Simulation summary

According to DFT-r2SCAN, FeTiGe (P-62m) has a net spin moment of 0.0 Bohr magnetons per atom.